a-InGaZnO4, O atom (bonded to 2 Ga and 1 Zn; 3.50 Å from the defect) at an O vacancy holding one H (charge +1; as H on metal; the missing O was bonded to 2 In, 1 Ga and 1 Zn; nearest metals Ga at 1.7 Å, In at 2.4 Å, Zn at 2.6 Å, In at 2.8 Å and Zn at 3.2 Å); DFT (r2SCAN) (remark: not checked against measurements; a learned potential made the glass; without the cell's charged background, about 0.2 eV higher per unit of positive charge; with the core hole its sign may differ); initial-state O 1s binding-energy shift (relative to its element's mean in the defect-free film): 0.19 eV; initial-state O 1s binding-energy shift (relative to the same atom without the defect): 0.12 eV